First-principles data

formula & symmetry & functional & result \\
\hline
CeCo2Ni2Si & Cmmm & r2SCAN & mass density 8.37 g cm⁻³; energy above the convex hull of competing phases 65 meV/atom; crystal binding energy relative to isolated atoms 4.94 eV/atom; density of states at the Fermi level 0.72 per eV per atom \\
Ni7O8 & P4332 & r²SCAN+U & atomic volume 9 Å3/atom \\
BaCaHg$_2$O$_4$ & R-3m, #166 & HSEsol & calculated band gap 4.0 eV \\
SrAl$_2$ThO$_6$ & P4/mmm, #123 & r2SCAN & mass density 7.30 g cm⁻³; energy above the convex hull of competing phases 40 meV/atom \\